Simulation summary

* In4NP3 (Amm2), C substituting for N, 1 in 4: r2SCAN calculated energy gap between occupied and unoccupied states 0.000 eV
* MoOCl4 (I4), F atom occupying an O lattice site, 1 in every 4 substituted: DD-r²SCANH (remark: doubtful: the cell's symmetry or starting geometry may have kept it from a lower structure) calculated energy gap between occupied and unoccupied states 0.000 eV
* RbKSn2Bi2 (P3m1), neutral missing Sn atom (site 1 of 2), 24-atom simulation cell: HSE06 calculated energy gap between occupied and unoccupied states 0.000 eV
* In3As2Sb (P63mc): PBEsol calculated energy gap between occupied and unoccupied states 0.000 eV
* Ba3UAgS6 (R-3c): TASK calculated energy gap between occupied and unoccupied states 1.254 eV
* HfO2 (P42/nmc), W substituting for Hf, 1 in 16: r²SCAN+D3(BJ)-ATM calculated energy gap between occupied and unoccupied states 2.006 eV
* SrCu2O2 (I41/amd), Cd atom occupying a Cu lattice site, Cd doping level: 12.5%: HSE06 calculated energy gap between occupied and unoccupied states 0.000 eV
* TiSn3S4Te4 (Cm), I atom occupying a Te lattice site (site 1 of 3), 1 in every 8 substituted: r2SCAN calculated energy gap between occupied and unoccupied states 0.000 eV